When CdSe in Fm-3m (+5.4% shear strain between [110] and [001]) is calculated with rSCAN, the strain energy Es is 6.522 meV/atom and the shear stress σs is 1.690 GPa.
When tetragonal BaMnNiAs2 in I-4m2, #119 (spins up-up-down) is calculated with LDA, the total magnetic moment per atom is 0.00 Bohr magnetons per atom.
When orthorhombic MnFe2Ge3 in Cmmm, #65 is calculated with LDA, the total magnetic moment per atom is 0.69 Bohr magnetons per atom.
When cubic Na2LiNiH6 in Fm-3m, #225 (at 9 GPa) is calculated with PBEsol, the mean atomic volume is 7.5 Å3/atom.
We ran r2SCAN on tetragonal Cs3FeO4 in I4/mmm, #139 and found that its mean atomic volume is 22.9 Å3/atom.
When hexagonal SrIr3Ga2 in P6/mmm, #191 (+1.12% shear strain between [1-100] and [11-20]) is calculated with r2SCAN, the strain energy Es is 0.592 meV/atom and the shear stress σs is 0.938 GPa.
We ran HSE12s on monoclinic FeCo3Si2 in C2/m, #12 (at 2.5 GPa) and found that its D(E) averaged from about 0.2 eV below to about 0.2 eV above EF is 0.093 states/eV per atom, its degree of spin polarisation around EF is 88.42 % and its max. atomic spin moment ms is 3.419 Bohr magnetons.
We ran PBEsol on tetragonal AgCuHgHfS4 in I-4, #82 and found that its theoretical band gap is 0.64 eV.